Calculated properties

crystal, symmetry, system, theory, remark, result
orthorhombic (Pca2_1) ZrO2(001) ferroelectric capacitor with O-terminated RuO2(100) electrodes at zero bias, -, "8 cation planes thick, rutile RuO2 strained to fit the film, abrupt single-domain model, polarization counted from cubic fluorite, polarized from bottom to top, with one O moved from the film's outermost layer into the electrode at the bottom interface, one per 80 Å², neutral cell, planes counted from the interface that the polarization points away from", r2SCAN+rVV10, not checked against measurements; an electrode reconstructed; the film's middle turned into the tetragonal phase, cation ⟨q_Bader⟩ in cation layer 7 2.67 e; cation ⟨q_Bader⟩ in cation layer 8 2.63 e
bimolecular oxidative-addition reaction between Mo(CH2CHCHCH2)2(g) and H2(g) producing MoH2(CH2CHCHCH2)2(g), -, -, r2SCAN-D4//ωB97X-D3(BJ), the same calculation in ωB97M-V missed its lab check on activation energies; a lower saddle may exist, "enthalpy of the activated complex at 298 K relative to the separated-reactant asymptote (triplet route, elementary step 2 of 2) 8.8 kJ mol⁻¹"
4H-SiC, -, "substitutional Nb impurity at the Si site, -1 charge state with 2 unpaired electrons, at the Si k site of the 4H polytype", HSE06, "rough, as its electronic state depends on the k-points", on-site IFC of Nb (softest axis) 13.0 eV/Å²; on-site force constant of Nb along the intermediate principal axis 27.1 eV/Å²; largest eigenvalue of the on-site force-constant matrix of Nb 27.1 eV/Å²
monoclinic Al7BN8, No. 8, "substitutional Cr impurity at the Al site, alloy with ordered site occupancy, 4b crystallographic site with 4 adjacent nitrogen atoms, 1.90 Å away on average", DD-RSH-CAM, -, Cr–N nearest-neighbour bond length for charge 0 1.91 Å; off-center displacement of Cr (charge state 0) 0.12 Å; Cr–N nearest-neighbour bond length for charge -1 2.04 Å; off-center displacement of Cr (charge state -1) 0.14 Å; Cr–N nearest-neighbour bond length for charge -2 2.06 Å; off-center displacement of Cr (charge state -2) 0.32 Å